First-principles data

PET-OMat-S (machine-learned potential) predicts that the (10-11) surface of Zr2N2Se [P63/mmc] (6.1 Å film) has a specific surface energy of 1.4 J/m². DFT (r2SCAN) predicts that the (11-20) surface plane of trigonal NbHf3C2Si2 [#156] (8.0 Å film) has a specific surface energy of 2.3 J/m². PET-MAD-S 1.6 (machine-learned potential) predicts that the (11-20) surface plane of rhombohedral TlAcSe2 [#166] (11.3 Å film) has a specific surface energy of 0.7 J/m². SevenNet-0 (machine-learned potential) predicts that the (10-10) surface of RhNiP [P-62m] (15.3 Å film) has a specific surface energy of 1.0 J/m². PET-OMAD-S (machine-learned potential) gives the (100) surface of Zr2ZnN [Cmcm] (6.5 Å film) (remark: doubtful: the cells may differ in a second way, such as a distortion that only some of them made, so their differences needn't come from the stated change) a specific surface energy of 2.1 J/m². DFT (r2SCAN) predicts that the (10-10) surface plane of hexagonal Mo3ZrHf2N6 [#189] (13.2 Å film) has a specific surface energy of 2.3 J/m². DFT-LDA predicts that the (110) surface plane of orthorhombic Mo4W2Nb [#69] (3.9 Å film) (remark: doubtful: it includes the strain energy of another functional's geometry) has a specific surface energy of 3.6 J/m². DFT (r2SCAN) gives the (10-11) surface plane of rhombohedral AlCo2Fe2 [#166] (9.9 Å film) a specific surface energy of 2.8 J/m². HSE12s gives the (11-20) surface plane of trigonal TiLi2N2 [#164] (7.6 Å film) (remark: doubtful: it includes the strain energy of another functional's geometry) a specific surface energy of 2.0 J/m². BEEF-vdW gives the (100) surface plane of monoclinic GaNi2La2 [#15] (13.6 Å film) (remark: doubtful: it includes the strain energy of another functional's geometry) a specific surface energy of 1.0 J/m². hybrid DFT (HSE06) predicts that the (100) surface plane of tetragonal Ga2HfY2 [#127] (7.3 Å film) (remark: doubtful: it includes the strain energy of another functional's geometry) has a specific surface energy of 1.7 J/m². sX-LDA gives the (10-10) surface plane of hexagonal NaRb2P [#194] (13.7 Å film) (remark: doubtful: it includes the strain energy of another functional's geometry) a specific surface energy of 0.5 J/m². PET-MAD-S 1.6 (machine-learned potential) predicts that the (0001) surface plane of hexagonal Al3Rh [#194] (3.9 Å film) has a specific surface energy of 1.8 J/m². DFT (r2SCAN) predicts that the (001) surface plane of cubic CdO [#223] (11.4 Å film) has a specific surface energy of 0.9 J/m². In the lab, CdO (Fm-3m) shows a mean surface energy of 0.5 J/m² (rough surface enthalpy from heat of dissolution of powder, heat of solution calorimetry). SCAN+rVV10 predicts that the (100) surface plane of tetragonal Pt8Ge [#139] (12.4 Å film) (remark: doubtful: it includes the strain energy of another functional's geometry) has a specific surface energy of 1.8 J/m². MACE-MPA-0 (machine-learned potential) predicts that the (100) surface plane of orthorhombic In3Ca2 [#43] (5.4 Å film) has a specific surface energy of 0.6 J/m².